{"compound": "Si0.5Ge0.5(100) (2×1) reconstruction with one F on each atom of the dimers", "system": "etch step F2(g) → F (on a further Si) + F (on its neighbour Ge and a further Si), with the surface's Ge-Si parted (the first reaction of F2 near the Ge-Ge back bond of (*Ge)2GeF2; once the site has reacted with 1 F2), A = 1.22 nm² per surface cell", "method": "HSE06-D3(BJ)//r2SCAN+rVV10", "remark": "r2SCAN+rVV10 missed its lab check on barriers; another bond may react more easily; one random arrangement of the alloy; the saddle may be that of another motion", "activation energy Ea, referenced to the adsorbed state [eV]": 0.03, "ETS relative to the separated reactants [eV]": 0.00, "reverse reaction barrier [eV]": 5.51, "overall energy barrier (largest energy rise from any state to any later state) [eV]": 0.03}
{"compound": "otherwise clean Si(001)-2×1, strained by +1.5% in its plane", "system": "reaction Cl* + H* → HCl(g) (recombinative desorption) at the two atoms of one dimer (Si-Cl and Si-H), 2.44 nm² cell", "method": "HSE06-D3(BJ)//r2SCAN+rVV10", "remark": "r2SCAN+rVV10 missed its lab check on barriers; a lower path may exist; no saddle was found", "Ea [eV]": 2.86, "overall activation energy, largest rise from any state to a later one, with desorption included [eV]": 2.86}
{"compound": "hydroxylated α-cristobalite SiO2(101) (4.9 OH/nm², single silanols)", "system": "etch step (*O)3Si(NH2) + HF(g) → (*O)2SiF(NH2) + *OH (HF breaking the Si-O back bond), 1.63 nm² slab model", "method": "rev-vdW-DF2//r2SCAN+rVV10", "remark": "r2SCAN+rVV10 missed its lab check on barriers; a higher saddle may lie on the way", "forward barrier from the adsorbed state [eV]": 1.42, "ETS (relative to separated reactants) [eV]": 0.61, "Ea,rev [eV]": 0.27}
{"compound": "clean Ge(001)-(2×1) surface, εxx = εyy = −3.0%", "system": "reaction SiH2Cl2(g) → SiHCl2* + H* (dissociative adsorption) at the two atoms of one dimer (bare Ge and bare Ge), lateral cell area of 2.41 nm²", "method": "r2SCAN+rVV10", "remark": "this method missed its lab check on barriers", "Ea (relative to the adsorbed state) [eV]": 0.58, "TS energy vs. separated reactants [eV]": 0.14, "Ea,rev [eV]": 1.90, "overall activation energy, largest rise from any state to a later one [eV]": 0.58}